Computed values

r²SCAN on r²SCAN+rVV10 geometries predicts that reacted H2O2 (split into 2 × OH (on Si)) on H/Si0.5Ge0.5(100)-(2×1) with two H per dimer, one on each atom (adsorption density 0.82 nm⁻²) (remark: one random arrangement of the alloy; other products may be lower) has a vacuum-level shift upon adsorption (vs. the adsorbate-free surface) of -0.07 eV. RPBE//r²SCAN+rVV10 gives the reaction C5H7O2* + NH3 → Hacac + NH2* at a full inhibitor layer of acetylacetone (enol) (bound by Hacac → C5H7O2* + ½ H2; 2.7 per nm²) on clean Cu(111) (1.48 nm² supercell) (remark: r2SCAN+rVV10 missed its lab check on layers' densities and losses; other bonds change too) a TS energy relative to separated reactants of 0.49 eV, an adsorbed-product state energy with respect to the isolated reactants of 0.22 eV, a reaction energy including product desorption, relative to the separated reactants of -0.60 eV and a desorption energy E_des of the gas-phase product of -0.81 eV. optB88-vdW//rev-vdW-DF2 gives the reaction Ru(C2H5)Cp(CO)2(g) → Ru(s) + 3/2 C2H4(g) + 2 C2H2(g) + 2 CO(g) (remark: this method missed its lab check, putting depositions too far uphill) a ΔE_rxn (electronic) of 6.65 eV, a Gibbs free energy of reaction at 200 °C and 1 bar partial pressure of each gas of 2.88 eV, a Gibbs free energy of reaction at 300 °C and 1 bar partial pressure of each gas of 2.17 eV and a Gibbs free energy of reaction at 400 °C and 1 bar partial pressure of each gas of 1.47 eV. optB88-vdW//r²SCAN+rVV10 gives tricarbonyl(cycloheptatriene)molybdenum adsorbed on a full inhibitor layer of (dimethylamino)trimethylsilane (bound by SiMe3(NMe2) → SiC5H14N* + ½ H2; 2.0 per nm²), less one molecule per cell, on clean Mo(110) (1.54 nm² supercell) (remark: not checked against measurements; the adsorbed molecule has taken so much charge that it has all but reacted) a molecular adsorption energy, E(surface + molecule) − E(surface) − E(molecule) of -5.01 eV. DD-PBE0 predicts that interstitial O in non-crystalline Ga2O3 (at a site where it relaxes in charge state 0 to a peroxide ion, with O–Ga bonds of 1.88 and 2.15 Å on one O and 1.98 and 2.08 Å on the other) (remark: a learned potential made the glass; not checked against measurements, and a related check on crystals missed; a single hole may be bound too weakly; one site in one model) has an effective Hubbard correlation energy U of the defect of -0.74 eV. rev-vdW-DF2//r²SCAN+rVV10 gives the reaction Y(acac)* + F* + Sn(acac)2(g) → Y(acac)2* + SnF(acac)(g) at a top Y atom (originally bonded to 8 F) on YF3(010) (1.66 nm² surface cell) (remark: not checked against measurements; a state may be metastable) a ligand uptake energy (negative = exothermic) of -0.07 eV. HSE06 predicts that Cr substitutional at the Se site of freestanding single-layer 2H-MoSe2 (remark: a hybrid suits the metal reservoir poorly; not checked against measurements) has a formation energy when neutral (from bcc Cr and solid Se) of 3.18 eV. r²SCAN+rVV10 predicts that polar orthorhombic (Pca21) ZrO2 with Y on 3.12% of the cation sites and F on 1.56% of the anion sites (stress-free, one quasi-random Zr31YO63F cell, uniform polarization reversal through the tetragonal structure) has an average displacement of the anions with respect to the cations of 0.569 Å and an average effective charge carried by an anion during switching of -1.93 e. HSE06 + transition-state theory with a kT/h prefactor predicts that an O vacancy near the interface of amorphous SiO2 on amorphous InGaZnO4 (3.3 Å into the amorphous InGaZnO4 from interface 1, total charge +2, reaction: H in the O vacancy + H on a nearby anion → the vacancy + H2) (remark: one path at one site in one model; not checked against measurements) has a log10 of the zero-point-energy-corrected forward reaction frequency in Hz (s⁻¹) at 125 °C of -3.4, a log10 of the zero-point-energy-corrected forward reaction frequency in Hz (s⁻¹) at 400 °C of 3.5, a log10 of the backward rate constant in s⁻¹, including ZPE correction, at 125 °C of 9.7 and a log10 of the backward rate constant in s⁻¹, including ZPE correction, at 400 °C of 11.2. r²SCAN+rVV10 predicts that a single Mo atom on free-standing graphene with a six-atom hole (one ring) (as-landed position, N_sheet = 66 with PBC) has a work function on the adatom side of the sheet of 4.93 eV. ωB97M-V//ωB97X-D3(BJ) gives the gas-phase ion-pair formation e⁻ + AcOMe → CH3CO⁺ + OCH3⁻ + e⁻ (parent molecule: methyl acetate) (remark: not checked against measurements) a thermochemical threshold at 0 K of 9.66 eV. ωB97M-V//r²SCAN+rVV10 predicts that HfI4 adsorbed on a full inhibitor layer of butylphosphonic acid (bound by BuPO3H2 + OH* → PC4H10O3* + H2O; 3.3 per nm²), less one molecule per cell, on amorphous HfO2 surface with an OH density of 6.7 nm⁻² (1.19 nm² supercell) (remark: not checked against measurements; one patch of a glass that a learned potential made) has a molecular adsorption energy, E(surface + molecule) − E(surface) − E(molecule) of -1.87 eV. r²SCAN+rVV10 gives the etch step (*Ge)2(*GeH)SiH + F2(g) → (*Ge)(*GeH)SiHF + *GeF (F2 breaking the Si-Ge back bond; Ge in place of three of the site's Si neighbours) on Si(100)-(2×1), with one H on each dimer atom (1.18 nm² cell) a new silicon–fluorine bond length in the product of 1.60 Å and a new germanium–fluorine bond length in the product of 1.80 Å. PBE0-D3(BJ)//ωB97X-D3(BJ) predicts that gaseous Co(CO)3 (name: tricarbonylcobalt) has a vertical ionisation energy (VIE) of 7.93 eV and an AIE of 7.21 eV. r²SCAN on HSE06 geometries predicts that H in an interstitial position complexed with a native O interstitial in α-aluminum(III) oxide in R-3c (q = 0, S = 1/2, approximately C1 symmetry) (remark: this charge is never the stable one) has a N↑ − N↓ summed over all Al atoms of -0.02 electrons, a N↑ − N↓ summed over all H atoms of 0.01 electrons and a N↑ − N↓ summed over all O atoms of 1.01 electrons. PBEsol gives the Σ5 (430)/(100)[001] asymmetric tilt grain boundary in diamond-cubic Ge (remark: not checked against measurements) a W_sep of 1.82 J/m².